Simulation summary

With transition-state theory on rev-vdW-DF2//r²SCAN+rVV10, we obtain for the reaction CoCp(CO)2 → Co(C5H5)(CO)* + CO* (dissociative adsorption) on uncovered Rh(111) surface (surface cell area 0.99 nm²) (remark: r2SCAN+rVV10 missed its lab check on barriers; its electronic state is in doubt; r2SCAN+rVV10's magnetism here may be an artefact) a log k (base 10, s⁻¹) referenced to the adsorbed state, T = 100 °C of 11.9.